Computed values

r2SCAN, from the Fermi surface predicts that Y₃ZrN₄ in R3̄m has a mean plasma frequency of 4.00 eV.
r2SCAN, from the Fermi surface predicts that Pt₂B in P6₃/mmc has a mean plasma frequency of 6.01 eV.
r2SCAN, from the Fermi surface gives Sr₂Zn₃Ge in Cm a mean plasma frequency of 3.35 eV.
r2SCAN, from the Fermi surface predicts that tetragonal Pt₃Al in P4/mbm has a mean plasma frequency of 3.86 eV.
r2SCAN, from the Fermi surface predicts that ScVB₄ in P6/mmm has a mean plasma frequency of 3.86 eV.
r2SCAN, from the Fermi surface predicts that CaCuSn in Imm2 has a mean plasma frequency of 3.11 eV.
r2SCAN+rVV10, from the Fermi surface predicts that LiSnAs in R3̄m has a mean plasma frequency of 0.49 eV.
r2SCAN, from the Fermi surface gives HfMoN2 in Pnma a mean plasma frequency of 3.08 eV.
r2SCAN+rVV10, from the Fermi surface gives PdSbTe in P2₁3 a mean plasma frequency of 3.76 eV.
r2SCAN, from the Fermi surface predicts that Ca₃Pd in Pnma has a mean plasma frequency of 2.66 eV.
r2SCAN+rVV10, from the Fermi surface gives Ag₄Au₄Sn in I4/mmm a mean plasma frequency of 7.03 eV.
r2SCAN, from the Fermi surface predicts that Sc₄Ni₂C₅ in Pmm2 has a mean plasma frequency of 2.80 eV.
r2SCAN+rVV10, from the Fermi surface gives Pd₄Au₃Ga in P4/mmm a mean plasma frequency of 6.10 eV.
r2SCAN, from the Fermi surface predicts that Y₂Ag₃ in I4/mmm has a mean plasma frequency of 4.26 eV.
r2SCAN, from the Fermi surface gives SrPd in Cmcm a mean plasma frequency of 1.96 eV.
r2SCAN, from the Fermi surface gives Hf3AlC in Cmcm a mean plasma frequency of 4.14 eV.
r2SCAN, from the Fermi surface gives Ni2ZrAl in Fm-3m a mean plasma frequency of 4.57 eV.
r2SCAN, from the Fermi surface gives CsCrN2 in Fd-3m a mean plasma frequency of 3.02 eV.
r2SCAN, from the Fermi surface gives Li₂AgAl in F4̄3m a mean plasma frequency of 7.81 eV.
r2SCAN, from the Fermi surface predicts that Mg₂Ni₃Si Laves phase has a mean plasma frequency of 3.73 eV.
r2SCAN, from the Fermi surface predicts that Ti3Ge in Cmcm has a mean plasma frequency of 1.79 eV.
r2SCAN+rVV10, from the Fermi surface gives SrGaGe in P6₃/mmc a mean plasma frequency of 2.81 eV.
r2SCAN, from the Fermi surface predicts that Ti₂InC MAX phase has a mean plasma frequency of 3.60 eV.
r2SCAN+rVV10, from the Fermi surface gives BiPtSe in P2₁3 a mean plasma frequency of 3.46 eV.